Computed values

Task: estimate the PBEsol result for Si: the Si(001) surface with 1 B and 2 Ga added, structure 4a79f5.
Answer: energy from the start -0.03 eV